First-principles data

AuAlPI in #160, at the lattice parameters of AuAlPBr by rev-vdW-DF2 -> density of states within about 0.2 eV of the Fermi energy 0.395 states/eV per atom, Fermi-surface average of v$_{F}$ 4.856 10⁵ m/s
HfV$_{2}$IrO$_{8}$ in #12 by PET-OMat-S (machine-learned potential) -> K$_{0}$ 227 GPa